Computed values

Task: estimate the rev-vdW-DF2 result for Si2H6 adsorbed on the (211) surface of iridium precovered with 1.6 hfac per nm² (1.82 nm² cell, hfac: hexafluoroacetylacetonate) (remark: it may split as it lands).
Answer: Bader charge on the adsorbate (net) 0.04 e, adsorbate-induced work function change 0.06 eV and highest adsorbate normal-mode frequency (harmonic approximation) 2183 cm^-1

Q: What does r2SCAN on PBEsol geometries give for randomly placed Ta atoms on Ti sites in TiSi2 (Fddd) (11.9 per 100 lattice sites, or 36% of the Ti sites)?
A: The approximate Ti share of the projected DOS at the Fermi level is 55 %, the approximate Si share of the projected DOS at the Fermi level is 18 % and the approximate Ta share of the projected DOS at the Fermi level is 27 %.

Task: estimate the HSE06 band edges on the r2SCAN+rVV10 line-up result for a shorted capacitor of polar (Pca21) Hf0.5Zr0.5O2 (001) between Ti-ended TiN(111) electrodes (8 cation planes thick, ordered alloy, rock-salt TiN strained to fit the film, abrupt single-domain model, polarization counted from cubic fluorite, with 1/6 O added for each outermost cation at its top interface, polarized toward the top interface) (remark: this method missed its lab check; sensitive to spin).
Answer: electron barrier height for polarization directed toward the interface 1.15 eV

Task: estimate the rev-vdW-DF2 result for the band of the symmetric N-H stretch of weakly hydrogen-bonded NH2 bonded to Si (one mode per cell) at the reacting site after the step N-H* + N-Hf(NH2)3* → (N)2Hf(NH2)2* + NH3 (earlier: HfCl4 binds at N-H and loses Cl as HCl, then NH3 replaces the grafted group's Cl with NH2, releasing HCl (three times)) on β-Si3N4(0001) with 6.0 NH2 and 6.0 NH per nm² (1.5 nm² cell) (remark: not checked against measurements; the product may have lower forms).
Answer: IR intensity per cell with the field normal to the surface 0.9 km/mol

Task: estimate the PBEsol result for a 6-atom Sn cluster on CH3-terminated Si(111), with one CH3 per top-layer Si atom (lowest form found, unreacted with the surface) (remark: the same calculation in r2SCAN+rVV10 missed its lab check; may include a change of the surface itself).
Answer: adatom detachment energy (one atom, final state an isolated adatom) 3.51 eV

Q: What does harmonic transition-state theory on RPBE//rev-vdW-DF2 give for Ru(acac)3* → Ru(acac)2* + acac* on CO-modified Ru(10-15) (CO coverage 5.9 nm⁻²) (1.69 nm² cell, acac: acetylacetonate) (remark: may be too fast, as any rise to the separated fragments isn't counted; the reactant is unbound in this method, so this means little)?
A: The log₁₀ of the forward rate constant kf (s⁻¹) at 200 °C is 11.0, the log₁₀ of the forward rate constant kf (s⁻¹) at 300 °C is 11.5 and the log₁₀ of the forward rate constant kf (s⁻¹) at 400 °C is 11.8.

Task: estimate the G0W0@ωB97X-D3(BJ)//ωB97X-D3(BJ) result for gaseous SbCl2(NEt2) (name: dichloro(diethylamido)antimony) (remark: not checked against measurements).
Answer: binding energy of occupied level 14 counted down from the HOMO, degenerate levels counted once 16.2 eV, binding energy of occupied level 15 counted down from the HOMO, degenerate levels counted once 16.4 eV, binding energy of occupied level 16 counted down from the HOMO, degenerate levels counted once 18.1 eV, binding energy of occupied level 17 counted down from the HOMO, degenerate levels counted once 19.5 eV, binding energy of occupied level 18 counted down from the HOMO, degenerate levels counted once 21.2 eV and binding energy of occupied level 19 counted down from the HOMO, degenerate levels counted once 23.3 eV

Q: What does r2SCAN give for an unsupported Ø 0.96 nm nanowire with [100] axial orientation, made of cubic OsAl (Pm-3m) (16 atoms per repeat, as Al8Os8, 300 K, current along the wire) (remark: not checked against measurements; partly reconstructed from the ideal cut)?
A: The ballistic conductance is 11.0 G₀, the specific ballistic conductance Gb/A is 1.18 ×10¹⁵ S/m², the specific ballistic conductance (G/A) divided by its bulk value is 0.942 and the conductivity relative to bulk at the same constant relaxation time is 0.541.

Q: What does PBEsol on rescaled r2SCAN geometries give for the In-Mn pair (In on Ag's site and Mn on Ag's site) in Ag (Fm-3m) (108-site supercell, 5.05 Å apart, on lattice sites 5.03 Å apart, sharing 2 host neighbours) (remark: the same calculation in r2SCAN missed its lab check on indium's pairs in Cu and Ag)?
A: The binding energy Eb (positive values indicate an attractive interaction) is 0.001 eV.

Task: estimate the ωB97M-V//ωB97X-D3(BJ) result for the gas-phase dissociation BH(iPr)2⁺ → B(iPr)2⁺ + H (remark: not checked against measurements).
Answer: fragmentation energy at 0 K 0.99 eV

Task: estimate the r2SCAN result for an unsupported Ø 0.47 nm nanowire with [100] axial orientation, made of orthorhombic Ni2Si (Pnma) (8 atoms per repeat, as Ni5Si3, 300 K, current along the wire) (remark: not checked against measurements; magnetic here, unlike the bulk, perhaps spuriously; functionals differ widely on its moments).
Answer: ballistic conductance 1.25 G₀, specific ballistic conductance Gb/A 0.563 ×10¹⁵ S/m², specific ballistic conductance (G/A) divided by its bulk value 0.827, conductivity relative to bulk at the same constant relaxation time 0.866 and percentage of ballistic conductance carried by majority-spin electrons 42 %

Task: estimate the r2SCAN result for Ge on Si's site next to Ti on Si's site in 4H-SiC (P63mc) (4H polytype, charge 0, on the Si site with 4 C at 1.89 to 1.90 Å and the Si site with 4 C at 1.88 to 1.89 Å, atom: Ge with 4 C at 1.95 to 1.97 Å, part of the defect).
Answer: QTAIM atomic charge of Ge in the ground state 1.49 e